With rVV10, we obtain for ZrWSe3Te (P3m1) a bulk modulus B0 of 38 GPa.
With MS2, we obtain for Li2MgI4 (C2/m) a theoretical smallest valence-to-conduction band gap at the same k-point of 3.987 eV.
Calculations on SrCd2F6 (P-31m) with vdW-DF3-opt2 yield a ΔEf of -2.81 eV atom⁻¹.
Calculations on Sn3TeSe5 (R3) (-0.75% biaxial strain in the (0001) plane) with r²SCAN+rVV10+SOC yield an E(ε) − E(0) of 1.185 meV/atom and an average of the two in-plane principal stresses (tension taken as positive) of -0.927 GPa.
Calculations on Ca2RhZn3 (R-3m) with PET-MAD-S 1.6 (machine-learned potential) yield a volume of 18.5 Å³/atom.
Calculations on BaPb3O4 (I4mm) (+1.5% uniaxial strain along [100], other dimensions held) with HSE06 yield a theoretical band-gap energy of 2.76 eV.
With PBEsol, we obtain for Rh3Ni (P-6m2) (remark: not the ground state; doubtful) an elastic modulus C13 of 189.5 GPa, an elastic modulus C33 of 451.8 GPa, an elastic modulus C44 of 77.94 GPa, a Drude ħω_p (rms average over x, y and z) of 6.612 eV, an ωp (basal plane) of 6.561 eV and a bare c-axis plasma frequency ωp,c of 6.712 eV.
With PBEsol, we obtain for Zr2TiAu (P4/mmm) a density of states within about 0.2 eV of the Fermi energy of 0.872 states/eV per atom, a Fermi-surface average of vF of 2.575 10⁵ m/s, a polycrystalline shear modulus in the Voigt-Reuss-Hill approximation of 41.44 GPa, a modulus of elasticity (Hill average) of 112.0 GPa, an elastic modulus C11 of 182.0 GPa and an elastic modulus C12 of 69.01 GPa.